Crystal, System, Method, Remark, Distance between the attacked Si and the leaving N [Å], Si–S distance (attacked atom to the molecule's S) [Å], Distance between the S of the molecule and the transferred H [Å], d(N_leaving–H_transferred) [Å]
amorphous Si2N2O, "reaction Si-N + H2S → Si-SH + H-N of one molecule with one Si-N bond, at one 1.69 Å bond picked as typical, with the attacked Si bonded to 3 N and 1 O, and the leaving N to 3 Si at angles of 121° and 139° to the bond, in the product", r²SCAN+rVV10, a learned potential made the glass; other bonds change too; the attacked bond doesn't fully break, 1.82, 2.31, 2.51, 1.06